First-principles data

Zr2S3 [C2/m]; r2SCAN; total magnetic moment per atom 0.00 μ_B/atom
Ti3PtN [R-3c]; r2SCAN; total magnetic moment per atom 0.00 μ_B/atom
Fe5B3 [I4/mcm]; r2SCAN; total magnetic moment per atom 1.45 μ_B/atom
defect chalcopyrite CdGa2S4; r2SCAN+U; total magnetic moment per atom 0.00 μ_B/atom
Y2Cu7Al3 [P2/m]; r2SCAN; total magnetic moment per atom 0.00 μ_B/atom
Cs2Li3GaO4 [Ibam]; r2SCAN; total magnetic moment per atom 0.00 μ_B/atom
cubic La2O3 [Ia-3, #206]; r2SCAN+U; total magnetic moment per atom 0.00 μ_B/atom
GeHgLi2Se4 [I-42m, #121]; r2SCAN; total magnetic moment per atom 0.00 μ_B/atom
chalcopyrite AgInS2 [I-42d, #122]; r2SCAN; total magnetic moment per atom 0.00 μ_B/atom
lautite (AsCuS); r2SCAN+rVV10; total magnetic moment per atom 0.00 μ_B/atom
Ca3Ir2Ga2 intermetallic [Pbcm, #57]; r2SCAN; total magnetic moment per atom 0.00 μ_B/atom
Zr2Cu7 intermetallic [C2/m, #12]; r2SCAN; total magnetic moment per atom 0.00 μ_B/atom
rubidium scandium fluoride Rb3ScF6 [Fm-3m, #225]; r2SCAN; total magnetic moment per atom 0.00 μ_B/atom
calcium gallium oxide Ca2Ga2O5 [Ima2, #46]; r2SCAN; total magnetic moment per atom 0.00 μ_B/atom